Computed values

* Ru(CH3)(CO)2* → Ru(CH3)(CO)* + CO* on Ru(0001): rev-vdW-DF2 Ru-O separation at the saddle point for the dissociating bond 2.83 Å, magnitude of the imaginary frequency at the transition state in the rigid-slab approximation 86 cm^-1, total net Bader charge of the adsorbed species in the TS geometry -0.69 e, zero-point energy contribution to the forward activation barrier -0.01 eV